DFT results

Pd9AgZn2 intermetallic (P4/mmm, #123), neutral Ag-on-Zn antisite (AgZn), 48-atom cell, from the pure elements; r2SCAN meta-GGA; defect formation energy 1.17 eV
V4Mo5 (C2/m), neutral V vacancy (site 1 of 2), 36-atom cell, V-rich; HSE06 hybrid DFT (remark: doubtful: it includes the strain energy of another functional's geometry); defect formation energy 4.19 eV
La8PtAs3Te4 (R-3m), neutral Te interstitial, 32-atom cell, from the pure elements; r2SCAN meta-GGA; defect formation energy -1.35 eV
VTiCN (R3m), neutral N vacancy (next to 3 Ti and 3 V), 32-atom cell, from the pure elements; HSE06 hybrid DFT (remark: doubtful: it includes the strain energy of another functional's geometry); defect formation energy 1.14 eV